Calculated properties

Calculations on ordered In0.5Al1.5O3 (space group #146) with PBEsol yield a hole effective mass (harmonic mean over directions) of 2.086 m₀.
With r2SCAN, we obtain for ordered Mg0.6Zn0.4O (space group #166) a hole effective mass (harmonic mean over directions) of 1.236 m₀.
Calculations on InAl2GaPAs3 (space group #6) ((001)-plane biaxial strain: +0.5%) with PBE yield a hole effective mass (harmonic mean over directions) of 0.146 m₀, an elastic strain energy of 0.503 meV/atom and a mean in-plane stress σ_∥ (positive = tensile) of 0.662 GPa.
Calculations on ordered In0.5Sc0.5N (space group #156) ((0001)-plane biaxial strain: +1%) with PBE (remark: doubtful) yield a hole effective mass (harmonic mean over directions) of 1.372 m₀.
With LDA, we obtain for PbCl2-type strontium fluoride a hole effective mass (harmonic mean over directions) of 2.124 m₀.
With PBEsol, we obtain for ZrSi3O8 (space group #115) (remark: doubtful) a hole effective mass (harmonic mean over directions) of 1.861 m₀.
With PBE+D3, we obtain for Cs2LuAgI6 (space group #225) a hole effective mass (harmonic mean over directions) of 0.487 m₀.
With PBE, we obtain for Pb3Sn2Se2Te3 (space group I4mm) (+1.5% uniaxial strain along [110]) (remark: doubtful: the gap is so narrow that the bands may be inverted) a hole effective mass (harmonic mean over directions) of 0.156 m₀.
With r2SCAN, we obtain for TiSiC2 (space group #8) ((001)-plane biaxial strain: +0.8%) a hole effective mass (harmonic mean over directions) of 0.904 m₀.
Calculations on lead metasilicate (PbSiO3) (space group #221) ((111)-plane biaxial strain: +1.6%) with GLLB-SC yield a hole effective mass (harmonic mean over directions) of 0.636 m₀.
Calculations on MgGaAlO4 (space group #74) ((001)-plane biaxial strain: +3%) with AM05 yield a hole effective mass (harmonic mean over directions) of 1.520 m₀.
Calculations on Sc2InAlO6 (space group P-6m2) with mBJ (remark: doubtful) yield a hole effective mass (harmonic mean over directions) of 1.843 m₀.
With PBE, we obtain for Ba2Hf2O5S (space group #139) (-0.75% [110] uniaxial strain) a hole effective mass (harmonic mean over directions) of 0.506 m₀, an elastic strain energy of 0.738 meV/atom and a longitudinal stress in uniaxial tension (+) or compression (−) of -1.813 GPa.
With revPBE+D3, we obtain for In4GeO8 (space group #12) (remark: doubtful) a hole effective mass (harmonic mean over directions) of 4.767 m₀.
Calculations on ZnSnO2 (space group P4mm) with PBEsol+D3(BJ) yield a hole effective mass (harmonic mean over directions) of 1.231 m₀.
With MS2, we obtain for LuYO3 (space group #156) a hole effective mass (harmonic mean over directions) of 0.843 m₀.
With PBEsol, we obtain for ordered Ga0.5Al0.5N (space group #156) ((11-20)-plane biaxial strain: +1.5%) a hole effective mass (harmonic mean over directions) of 0.581 m₀, an elastic strain energy of 5.960 meV/atom and a mean in-plane stress σ_∥ (positive = tensile) of 5.875 GPa.
With LDA, we obtain for bismuth bromide (BiBr3) (space group #182) (ε_biax = -4.5% in the (0001) plane, all other strains zero) a hole effective mass (harmonic mean over directions) of 4.188 m₀, an elastic strain energy of 34.86 meV/atom and a mean in-plane stress σ_∥ (positive = tensile) of -4.475 GPa.
Calculations on Cd3ZnSe4 (space group P3m1) (+3% shear strain between [11-20] and [1-100]) with PBEsol yield a hole effective mass (harmonic mean over directions) of 0.146 m₀.
With PBEsol, we obtain for cubic Ba2BiTaO6 (space group Fm-3m) (+0.75% uniaxial strain along [001]) a hole effective mass (harmonic mean over directions) of 0.360 m₀.
With PBE, we obtain for CaHfTa2O8 (space group #3) (-0.8% [001] uniaxial strain) (remark: doubtful) a hole effective mass (harmonic mean over directions) of 2.446 m₀.
Calculations on LiBaGaP2 (space group I-4m2) (+2% uniaxial strain along [001]) with GLLB-SC yield a hole effective mass (harmonic mean over directions) of 0.327 m₀.
Calculations on sodium bismuth sulfide (NaBiS2) (space group #166) with PBEsol (remark: doubtful) yield a hole effective mass (harmonic mean over directions) of 0.807 m₀.
With r2SCAN+rVV10, we obtain for ordered CdS0.6Se0.4 (space group #160) a hole effective mass (harmonic mean over directions) of 0.341 m₀.
With LAK, we obtain for HfSnSi2O8 (space group #3) (remark: doubtful) a hole effective mass (harmonic mean over directions) of 2.504 m₀.
Calculations on Pb3BrI5 (space group #156) with optB88-vdW yield a hole effective mass (harmonic mean over directions) of 1.496 m₀.
Calculations on MgCd2ZnO4 (space group #6) with PBE yield a hole effective mass (harmonic mean over directions) of 0.399 m₀.
With PBE, we obtain for Mg4HfN4 (space group P-43m) a hole effective mass (harmonic mean over directions) of 1.241 m₀.
Calculations on ordered Hf0.5Ti0.5I4 (space group #3) with PBE yield a hole effective mass (harmonic mean over directions) of 0.616 m₀.
Calculations on Cu2PbGeS4 (space group #82) ((001)-plane biaxial strain: +1.2%) with r2SCAN yield a hole effective mass (harmonic mean over directions) of 0.833 m₀, an elastic strain energy of 1.019 meV/atom and a mean in-plane stress σ_∥ (positive = tensile) of 0.617 GPa.
Calculations on Ga2Ge4O11 (space group #2) with rev-vdW-DF2 yield a hole effective mass (harmonic mean over directions) of 3.768 m₀.
Calculations on Ca2Mg2OF6 (space group #59) ((001)-plane biaxial strain: +2%) with PBE+D3(BJ) (remark: doubtful) yield a hole effective mass (harmonic mean over directions) of 9.335 m₀.